Computed values

crystal & space group & functional & largest atomic moment [μB] & magnetisation [T] & lead of parallel spins over the best other order [meV per magnetic atom] \\
\hline
RhFeO3 & R3c & r2SCAN+U & 3.88 & 0.00 & -123.4 \\